| Crystal | Space group | System | Functional | RPA-corrected E_vac (most electronegative element) [eV] |
|---|---|---|---|---|
| hexagonal SrBe3O4 | P-62c | V_O^{×} | r2SCAN with the RPA's correction | 7.35 |
| trigonal Na6CrO4(O2)2 | P31m | V_O^{×} | r2SCAN with the RPA's correction | 0.88 |